First-principles data

| crystal | case | method | remark | result |
|---|---|---|---|---|
| gaseous Cr(C2H4)(CO)5 | - | PBE0-D3(BJ) | - | permanent electric dipole moment 2.66 D; HOMO energy level -6.81 eV; calculated E_LUMO − E_HOMO 5.54 eV; vibrational zero-point energy 258.1 kJ mol⁻¹; molar entropy under standard conditions of pressure, 298 K 485 J/(mol K); strongest IR band position (harmonic) 2077 1/cm |
| gaseous IrCp(CO)(SMe2) | name: carbonyl(cyclopentadienyl)(dimethyl sulfide)iridium | ωB97M-V//ωB97X-D3(BJ) | - | cation energy change on optimisation from the neutral molecule's geometry -0.32 eV |
| CoSi2(111) (bare, Si-Co-Si termination) | surface Co atom (bonded to 7 Si, and to C of the adsorbate; 0.3 Å below the adsorbate-free surface's top heavy atom) beside intact adsorbed W(CO)6, θ = 0.91 nm⁻² | RPBE ΔSCF on r2SCAN+rVV10 geometries | its lab check passed, but had no case like this; partly dissociated, with a bond stretched by over 18%; its calibration, in a metal, may not carry over; at best metastable, as a reacted form is lower | cobalt 2p3/2 electron binding energy below the Fermi level after calibration against a single experimental peak 779.10 eV |
| 4H-SiC | Sr-on-Si substitution, 1×10²⁰ cm⁻³ defects of charge -2 on quasi-cubic Si sites of the 4H lattice, ignoring scattering by free carriers | HSE06 (partly with r2SCAN force constants) + T-matrix and Boltzmann transport | the same calculation in r2SCAN missed its lab check on dopants that give free carriers; the defect's scattering is probably a little low; may not be converged in the phonon mesh; from a small supercell, whose images affect the defect strongly | lattice thermal conductivity perpendicular to the c axis at room temperature 154 W/(m·K); κL ∥ c at room temperature 133 W/(m·K) |
| amorphous organosilicate dielectric (SiCOH) with a CH2 bridge fraction of 0.25 (model composition Si32C16O48H32) | reaction Si-C + HF → Si-F + H-C of one molecule with one Si-C bond, scission of one 1.86 Å bond chosen for its low-lying transition state, with 2 O and 2 C around the attacked silicon and 2 H and 2 Si around the leaving carbon, whose other bonds lie 105°, 106° and 126° from it | PBE0-D3(BJ) on r2SCAN+rVV10 geometries | not checked against measurements; the glass is a bond-switching model | encounter complex energy relative to the infinitely separated molecule and glass -0.29 eV |
| Si | substitutional Pd atom, charge +1, spin 1/2, about C3v symmetry, nucleus: Si with 3 Si at 2.34 to 2.38 Å and 1 Pd at 2.38 Å, 3.99 Å from the atom with the most spin, mean of 3 alike | HSE06 hybrid DFT | rough, as it's sensitive to the k-mesh; the isotropic part lacks core polarization | smallest-magnitude principal value of the ²⁹Si hyperfine tensor -3.93 MHz; ²⁹Si principal hyperfine coupling constant (intermediate in magnitude) -5.22 MHz; ²⁹Si HF tensor principal value Aii (largest in magnitude) -16.4 MHz |
| h-BN | Si-on-N substitution | r2SCAN+rVV10 with HSE06 band edges | an unsure finite-size correction; may be too deep; the host's gap may be too narrow; this method missed its lab check | trap level Et − Ev (+/3+) 0.40 eV; trap depth Ec − Et (+/3+) 5.11 eV |
| amorphous Ga-Zn oxide (Ga:Zn = 5:1) | Ga atom (neighbours O at 1.90, 1.91 and 1.94 Å; H at 1.88 Å; nearest metal Zn at 2.77 Å; 1.88 Å from the defect) with the most spin in its sphere at an O vacancy holding one H (charge 0; as H on metal; the missing O was bonded to 3 Ga; nearest metals Ga at 1.8 Å, Ga at 1.9 Å, Ga at 2.8 Å, Ga at 2.9 Å and Zn at 3.4 Å) | r2SCAN meta-GGA | a learned potential made the glass; the structure isn't a minimum in HSE06; this form is never the stable one in HSE06 | s-like net spin within the atom's PAW radius 0.095 electrons; l = 1 projected spin population in the atom's PAW augmentation sphere 0.081 electrons; local d spin magnetization in the PAW sphere 0.008 electrons |
| an O vacancy with added F near the interface of amorphous HfO2 on amorphous InGa3Zn2O8 | 0.7 Å into the amorphous InGa3Zn2O8 from interface 2 | r2SCAN meta-GGA | one site in one model; a lower structure may be missing; not checked against measurements | passivation reaction energy at the midgap Fermi level of amorphous InGa3Zn2O8, chemical potential set by F2 molecules (negative if exothermic) -3.50 eV; E_reaction (passivation by HF, −1/2 H2) at EF = E_midgap of a-InGa3Zn2O8, negative for exothermic -0.69 eV |
| amorphous WO3 with 4.1 OH per nm² (a model of tungsten's native oxide) | reaction H2 → H* + H*, 1.46 nm² cell | r2SCAN+rVV10 | this method missed its lab check on barriers; one patch of a glass that a learned potential made | activation energy from the adsorbed state 1.74 eV; saddle-point energy relative to the isolated reactants 1.65 eV |
| the reaction NH3* → NH2* + H* on Mo(110) precovered with 1.8 CH2CHCH2 per nm² | 1.12 nm² cell | r2SCAN+rVV10//rev-vdW-DF2 | not checked against measurements | ΔE_rxn (species adsorbed separately) -1.08 eV |
| gaseous C2H3F | name: fluoroethylene | ωB97X-D3(BJ) | - | C-H bond distance 1.083 Å; d(C–C) 1.317 Å; C-F bond distance 1.346 Å |
| an adatom of H on the Se face on free-standing monolayer WSSe (Janus 2H) | - | r2SCAN+rVV10 | the same atoms are lower as another defect; such values missed their lab check | trap level Et − Ev (0/+) 0.68 eV; trap depth Ec − Et (0/+) 1.17 eV; vacuum-referenced (+1/0) charge transition level -4.98 eV; trap level Et − Ev (-/0) 1.58 eV; trap depth Ec − Et (-/0) 0.27 eV; vacuum-referenced (0/-1) charge transition level -4.09 eV |
| gaseous SnCl4(OMe2) | - | PBE0-D3(BJ) | - | permanent electric dipole moment 5.02 D; HOMO energy level -8.88 eV; calculated E_LUMO − E_HOMO 6.03 eV; vibrational zero-point energy 228.9 kJ mol⁻¹; molar entropy under standard conditions of pressure, 298 K 483 J/(mol K); strongest IR band position (harmonic) 390 1/cm |
| the aqueous half-reaction [VOF(OH)(H2O)3]⁺ + H⁺ + e⁻ ⇌ [VOF(H2O)4]⁺ | - | PBE0-D3(BJ)/SMD//B3LYP-D4 with no outer waters | the same calculation in ωB97M-V/SMD missed its lab check; the method's mean absolute error on like measurements is 0.38 V | standard reduction potential E° versus the standard hydrogen electrode 1.30 V |
| host-network oxygen near the interface of a-In3GaZn2O8 covered by a-HfO2 | 2.1 Å into the amorphous HfO2 from interface 2, total charge +1, reaction: O-H → H on another O, sought towards the channel's middle | r2SCAN meta-GGA | one path at one site in one model; the start is hardly a minimum; only H's modes are counted, with one too many at the saddle; not checked against measurements | ZPE(TS) − ZPE(initial state), H isotope -0.078 eV; ZPE(TS) − ZPE(initial state), D isotope -0.055 eV; zero-point energy correction to the reverse barrier for hydrogen -0.093 eV; zero-point shift of the backward barrier, ²H -0.066 eV; ΔE_ZPE (reaction, H) 0.016 eV; ΔZPE of reaction for D 0.011 eV |
| amorphous In-Ga-Zn oxide (In:Ga:Zn = 2:3:1) | In atom (neighbours O at 2.14, 2.20, 2.23 and 2.39 Å; nearest metal Zn at 3.21 Å; 1.85 Å from the defect) with the most spin in its sphere at an O vacancy (charge +1; the missing O was bonded to 1 In, 1 Ga and 1 Zn; nearest metals In at 1.9 Å, Zn at 2.3 Å, Ga at 2.6 Å, In at 3.0 Å and In at 3.2 Å) | HSE06 on r2SCAN geometries | not checked against measurements; a learned potential made the glass; this method's Ga and In couplings were 30 to 70% too small in two measured radicals; the isotropic part lacks core polarization; this form is never the stable one in HSE06 | ¹¹⁵In Fermi contact hyperfine coupling 7023 MHz; principal ¹¹⁵In hyperfine coupling constant of least magnitude 6923 MHz; middle eigenvalue of the In-115 hyperfine matrix (ordered by magnitude) 6926 MHz; ¹¹⁵In A-tensor principal value (largest by absolute value) 7220 MHz |
| layered hexagonal phase of GaN with a lutetium cation fraction of 8.33%, constrained to stay flat | in-plane lattice fixed to that of wurtzite (0001) at +2% biaxial strain, one Ga44Lu4N48 special quasirandom structure | r2SCAN meta-GGA | the same calculation in HSE06 missed its lab check | calculated energy gap (counting any defect levels) 1.92 eV |
| Ga–As bond cleavage in Ga(OH)2(H2O)-AsH2 (a cluster model of GaAs) by OH⁻ in aqueous solution | no further explicit waters, etchant at 1 mol/L, hydrolysis | ωB97M-V/C-PCM//B3LYP-D4 | this method missed its lab check; the change with temperature is unreliable; the metal has fewer neighbors than in many solids, so may react far more easily than its film; the metal may hold too few waters; with so few waters the separated reactants lie too high, so the etchant seems too reactive; ωB97M-V's barriers on metals are below measured ones | common logarithm of the transition-state theory (TST) rate per bond per second in 1 molar etchant at 80 °C -0.4 |
| dimerized Ge(100) (2×1) fully covered by OH/H pairs, one per dimer, with the OH groups in line along one side of the row | C atom (in C9H24HfN3; bonded to 2 H, N and C; one of 3 alike) of the adsorbed product of the step O-H* + Hf(NEtMe)4 → O-Hf(NEtMe)3* + HNEtMe, θ = 0.78 nm⁻² | r2SCAN+rVV10 | the product may have lower forms | bond length d(C-H) 1.10 Å; bond length d(C-N) 1.45 Å; r(C-C) 1.52 Å; height above the topmost non-hydrogen atom of the adsorbate-free surface 2.9 Å |
| gas-phase abstraction Ni(EtCp)2 + H → Ni(cyclo[C(CH2CH2)CHCHCHCH])(EtCp) + H2 | - | ωB97M-V//ωB97X-D3(BJ) | spin-contaminated | Eckart tunnelling correction κ for the highest-energy TS at 100 °C 3.5; Eckart tunnelling correction κ for the highest-energy TS at 200 °C 2.1; Eckart tunnelling correction κ for the highest-energy TS at 300 °C 1.7; Eckart tunnelling correction κ for the highest-energy TS at 400 °C 1.5 |
| amorphous In-Ga-Zn oxide (In:Ga:Zn = 4:2:3) | - | HSE06 hybrid DFT | a learned potential made the glass; this method's gaps are too narrow, to judge by measurements; larger cells give narrower gaps | calculated bandgap with tail states included 2.21 eV |
| amorphous In-Ga oxide (In:Ga = 1:5) | In atom (bonded to 6 O at 2.05 to 2.36 Å), defect-free, quenched sample 1 | r2SCAN with semicore states | such values missed their lab check, which had only other elements; a learned potential made the glass | ¹¹⁵In quadrupolar coupling constant C_Q 301 MHz |
| polar orthorhombic HfO2 (space group 29) with cation-site Sr at 3.12% and compensating O vacancies on 1.56% of the O sublattice | epitaxially strained to the (001) plane of the polar phase at -1% biaxial strain, in its own lowest-energy orientation, single Hf31SrO63 SQS | r2SCAN meta-GGA | not checked against measurements | min(apc, bpc, cpc) 4.985 Å; intermediate-length cell edge in the pseudocubic setting 5.115 Å; maximum pseudocubic lattice parameter 5.207 Å |
| EtOH adsorbed on fluorinated rutile TiO2(110), with 5.2 terminal F and 5.2 bridging F per nm² | non-dissociative adsorption, θ = 0.87 nm⁻² | ωB97M-V//r2SCAN+rVV10 | not checked against measurements; depends on the slab's thickness; the surface is metastable, as it has a lower form | adsorption energy (negative if bound) -0.60 eV |
| BH2N(C(CH3)(NCH(CH3)2))(CH(CH3)2)* → BHN(C(CH3)(NCH(CH3)2))(CH(CH3)2)* + H* on Cu(111) | - | optB88-vdW//rev-vdW-DF2 | not checked against measurements | ΔE_rxn (species adsorbed separately) 0.37 eV |
| gaseous CHCl2I | name: dichloroiodomethane | CCSD(T)//ωB97X-D3(BJ) | not checked against measurements | electron affinity (vertical) 0.15 eV; adiabatic EA (anion relaxes to weakly associated fragments) 1.50 eV |
| Ir(111) surface with a 1/4 ML (2×2) oxygen overlayer in fcc hollow sites | C atom (in C14H17Ru; bonded to 2 H and C, and to Ir of the surface) of the adsorbed product of the step Ru(EtCp)2 → C14H17Ru* + H* (Ru(EtCp)2 dissociates at a C-H bond of an ethyl's CH3), θ = 0.98 nm⁻² | r2SCAN+rVV10 | the product may have lower forms | bond length d(C-H) 1.09 Å; r(C-C) 1.53 Å; adsorbate–surface C–Ir bond length 2.11 Å; height above the topmost non-hydrogen atom of the adsorbate-free surface 1.0 Å |
| amorphous HfO2 with 6.7 OH groups/nm² | C atom (bonded to H and 2 C; one of 3 alike) of intact adsorbed pyridine, θ = 0.84 nm⁻² | r2SCAN ΔSCF on r2SCAN+rVV10 geometries | its lab check passed, but had no case like this; one small patch, and a learned potential made the glass | C 1s XPS peak position on a binding-energy scale zeroed at the adsorbate-free surface's vacuum level and calibrated with one measured line 289.97 eV |
| Ge dangling bond (backed by two Si and one Ge) with added H near the interface of SiO2 on relaxed Si0.25Ge0.75(001) | in the Si0.25Ge0.75, 1.4 Å away from interface 1 | r2SCAN meta-GGA | one site in one model; this method missed its lab check | Ge–H bond length in charge state 0 1.526 Å; harmonic Ge-H stretch frequency at charge 0 2142 1/cm; Ge-H stretch wavenumber with anharmonic correction, charge 0 2081 1/cm; harmonic Ge–D stretching frequency, charge state 0 1525 1/cm; anharmonic Ge-D LVM wavenumber, q = 0 1494 1/cm |
| gallium zinc oxide (amorphous, 1 Ga per 5 Zn) | Zn atom (neighbours O at 1.89, 1.93 and 1.99 Å; H at 1.81 Å; nearest metal Zn at 3.01 Å; 1.76 Å from the defect) at an O vacancy holding one H (charge -1; as H on metal; the missing O was bonded to 4 Zn; nearest metals Zn at 1.8 Å, Zn at 1.8 Å, Zn at 2.2 Å, Zn at 2.7 Å and Zn at 3.3 Å) | LAK on r2SCAN geometries | such values missed their lab check; a learned potential made the glass; metals trap two of the electrons, and in HSE06 such forms are almost never as stable as charge +1; the sign means little, as η is near 1 | ⁶⁷Zn NQCC (C_Q) -18.7 MHz; electric field gradient asymmetry parameter 0.95 |
| gas-phase reaction AsFBr2⁻ → AsFBr + Br⁻ | - | ωB97M-V//ωB97X-D3(BJ) | not checked against measurements | dissociation energy at 0 K 1.21 eV |